Simulation summary

3C-SiC (F-43m, cubic), (C_Si–C_Si) defect complex, 3C polytype, charge +1, spin 1/2, about Cs symmetry, nucleus: C with 4 C at 1.57 to 1.67 Å, part of the defect, 1.57 Å from the atom with the most spin / DD-PBE0 on HSE06 geometries / ¹³C isotropic hyperfine parameter a_iso: -22.0 MHz / axial component b of the carbon-13 hyperfine tensor (A∥ = a + 2b): 0.72 MHz / Voronoi atomic spin population ρ: -0.006 electrons
C (Fd-3m), Tc on C's site, charge 0, spin 1/2, about D2d symmetry, nucleus: C with 4 C at 1.50 to 1.56 Å, 2.59 Å from the atom with the most spin, mean of 8 alike / HSE / ¹³C isotropic hyperfine parameter a_iso: 8.60 MHz / axial component b of the carbon-13 hyperfine tensor (A∥ = a + 2b): 1.42 MHz / Voronoi atomic spin population ρ: 0.007 electrons / l = 0 projected spin population in the atom's PAW sphere: 0.001 electrons / l = 1 component of the spin population in the atom's PAW sphere: 0.004 electrons